DFT results

Ba₃In₄Bi₄ (Immm) / r2SCAN+rVV10 / occupied Bi 6s band center relative to the Fermi level: -10.72 eV / electron occupation of the 6p subshell per bismuth atom: 3.9 / occupied Bi 6p band center relative to the Fermi level: -2.23 eV
Ca₈Sb₅S (I-4) / r2SCAN+rVV10 / average Bader volume of Ca: 15.2 Å^3 / average Bader volume of Sb: 49.1 Å^3 / average Bader volume of S: 37.2 Å^3